Calculated properties

Compound; Space group; Theory; Result
AlMgFrF6; Imma; r2SCAN meta-GGA; "Al 3p orbital occupancy per atom 0.5; normalized first moment of the occupied Al 3p projected density of states about the VBM -3.46 eV; F 2p orbital occupancy per atom 5.8; normalized first moment of the occupied F 2p projected density of states about the VBM -1.70 eV"
Ni2Co2MgY; Imm2; r2SCAN meta-GGA; atomic volume 14.3 Å³/atom